- Pca2_1 Hf0.5Zr0.5O2(111) ferroelectric capacitor with Pt(111) electrodes under short-circuit boundary conditions, 6 cation planes thick, ordered alloy, fcc Pt strained to fit the film, abrupt single-domain model, polarization counted from cubic fluorite, with 1/2 O removed and 1/2 N added for each outermost cation at its top interface: PBEsol on r2SCAN+rVV10 geometries (remark: not checked against measurements; an electrode reconstructed; such voltages were far off in lab checks, mostly with the wrong sign) Vbi at D = 0 (top electron barrier minus bottom) -0.20 V